Simulation summary

Q: What does r2SCAN give for ordered Mg0.4Cd0.6Se0.6Te0.4 (space group R3m) (-3.6% [0001] uniaxial strain, lateral dimensions fixed)?
A: The minimum optical phonon frequency ω_min at the Γ point (imaginary modes negative) is 20.37 cm⁻¹.

Task: estimate the HSE06 result for Au3Co (space group P4/mmm) (remark: not the ground state).
Answer: minimum optical phonon frequency ω_min at the Γ point (imaginary modes negative) 52.94 cm⁻¹

Task: estimate the PET-MAD-S 1.6 (machine-learned potential) result for CaRbH2F (space group P4/mmm).
Answer: minimum optical phonon frequency ω_min at the Γ point (imaginary modes negative) 72.50 cm⁻¹

Task: estimate the r2SCAN result for Ca4SeTe3 (space group R3m).
Answer: minimum optical phonon frequency ω_min at the Γ point (imaginary modes negative) 16.87 cm⁻¹

Task: estimate the r2SCAN+D3(BJ) result for KBrF2 (space group P63/mmc).
Answer: minimum optical phonon frequency ω_min at the Γ point (imaginary modes negative) -27.94 cm⁻¹, mean clamped-ion dielectric constant 2.178, zero-frequency electronic refractive index (directional average) 1.476 and birefringence (n_e − n_o) 0.223

Q: What does CHGNet 0.3.0 (machine-learned potential) give for Heusler InCu2Sc (space group Fm-3m) ((001) in-plane biaxial strain of +1%)?
A: The minimum optical phonon frequency ω_min at the Γ point (imaginary modes negative) is 28.77 cm⁻¹.

Q: What does r2SCAN give for ordered CeMnSi0.25Ge0.75 (space group I4mm)?
A: The minimum optical phonon frequency ω_min at the Γ point (imaginary modes negative) is 68.35 cm⁻¹.

Q: What does PET-MAD-S 1.6 (machine-learned potential) give for wurtzite magnesium telluride (space group P63mc) (under uniaxial strain of -3% in the [11-20] direction)?
A: The minimum optical phonon frequency ω_min at the Γ point (imaginary modes negative) is 39.52 cm⁻¹.

Task: estimate the PBEsol result for ZnIrCu2 (space group P4/mmm).
Answer: minimum optical phonon frequency ω_min at the Γ point (imaginary modes negative) 139.8 cm⁻¹

Q: What does PBEsol give for Co3Cr (space group Pm-3m)?
A: The minimum optical phonon frequency ω_min at the Γ point (imaginary modes negative) is 184.2 cm⁻¹.

Task: estimate the GAM result for AlAuNb (space group P-6m2) (at the lattice parameters of HfAuAl).
Answer: minimum optical phonon frequency ω_min at the Γ point (imaginary modes negative) 75.21 cm⁻¹

Task: estimate the HSE06 result for alpha-lithium oxide (under uniaxial strain of +4.5% in the [001] direction).
Answer: minimum optical phonon frequency ω_min at the Γ point (imaginary modes negative) 418.1 cm⁻¹

Q: What does optB86b-vdW give for InIr3 (space group Pm-3m) (at the lattice parameters of Pt3In)?
A: The minimum optical phonon frequency ω_min at the Γ point (imaginary modes negative) is 76.30 cm⁻¹.

Task: estimate the HSE06 result for tin carbide (space group P42/mnm).
Answer: minimum optical phonon frequency ω_min at the Γ point (imaginary modes negative) 54.26 cm⁻¹

Task: estimate the PET-MAD-S 1.6 (machine-learned potential) result for KPH2 (space group Imm2).
Answer: minimum optical phonon frequency ω_min at the Γ point (imaginary modes negative) 109.8 cm⁻¹

Task: estimate the PBEsol result for Al4In3P4As3 (space group R3m).
Answer: minimum optical phonon frequency ω_min at the Γ point (imaginary modes negative) 32.29 cm⁻¹